Q: What does r²SCAN give for the (11-20) surface of CdIn4As4Se [R3m] (6.5 Å film)?
A: The electron affinity (EA) is 4.33 eV.

Task: estimate the r²SCAN result for a neutral In-on-Fe antisite (In$_{\mathrm{Fe}}$) in NbFe$_2$In [Fm$\bar{3}$m, cubic] (32-atom cell, from the pure elements) (remark: doubtful: it includes the strain energy of another functional's geometry).
Answer: energy of formation 1.84 eV

Task: estimate the OFR2 result for a neutral Se interstitial in Ag2SnAsSe4 [P1] (32-atom cell) (remark: doubtful: the cells may differ in a second way, such as a distortion that only some of them made, so their differences needn't come from the stated change).
Answer: density of states within about 0.4 eV of the Fermi energy 0.293 states/eV per atom

Q: What does r2SCAN+D3(BJ) give for an atomically thin sheet of GaS$_2$ [P$\bar{1}$, triclinic] (1 layer)?
A: The ionization energy is 5.31 eV.

Task: estimate the RPA@PBEsol result for ZrFe$_2$OsB$_2$ [Cmmm, orthorhombic] (remark: doubtful: it includes the strain energy of another functional's geometry).
Answer: ΔE$_{mix}$ vs. P6/mmm ZrFe$_3$B$_2$ and P6/mmm ZrOs$_3$B$_2$ -21.37 meV/atom

Task: estimate the PBEsol result for a neutral missing Si atom (v$_{\mathrm{Si}}$) in Cr$_5$MnSi$_2$ [P$\bar{4}$m2, tetragonal] (32-atom cell, from the pure elements).
Answer: energy of formation 3.90 eV

Q: What does SG4 give for neutral H in an interstitial position (H$_{\mathrm{i}}$) in ordered Cd$_{0.125}$Zn$_{0.875}$Se$_{0.125}$Te$_{0.875}$ [Pm, monoclinic] (32-atom cell, from the pure elements) (remark: doubtful: it includes the strain energy of another functional's geometry)?
A: The energy of formation is 1.83 eV.

Task: estimate the HSE06 result for CdGePAs [Cc, monoclinic].
Answer: V/N 23.9 A^3/atom

Q: What does optB88-vdW give for the (010) surface of CaScCuSe3 [P21/m] (7.7 Å film)?
A: The electron affinity (EA) is 3.56 eV.

Task: estimate the PBEsol result for PbSnS$_2$(010) [C2/m, monoclinic] (4.1 Å film).
Answer: ionization energy 4.75 eV

Task: estimate the HSEsol result for a neutral missing Ni atom (v$_{\mathrm{Ni}}$) in TiNiSi$_4$ [C2/m, monoclinic] (36-atom cell).
Answer: density of states within about 0.4 eV of the Fermi energy 0.268 states/eV per atom

Q: What does r²SCAN give for CaH$_2$F$_4$(010) [Fddd, orthorhombic] (12.6 Å film)?
A: The E$_{surf}$ is 0.49 J m-2.